In-for-P substitution near the interface of Al2O3 with In-terminated InP(001), 7.8 Å into the InP from interface 2, the lower cation-terminated (001) face of InP against Al2O3, at a site bonded to 4 In | TASK (remark: one site in one model; one charge is only metastable; includes a wider rearrangement of the stack; the same calculation in HSE06 missed its lab check) | transition level above valence band of InP (+3/+2) -0.21 eV
substitutional As on the Ga site near the interface of In0.5Ga0.5As grown pseudomorphically on InP(001), 2.3 Å into the In0.5Ga0.5As from interface 1, at a site bonded to 4 As | HSE06 (remark: one site in one model; this method missed its lab check) | transition level above valence band of InP (+1/0) 0.93 eV | transition level below conduction band of InP (+1/0) 0.39 eV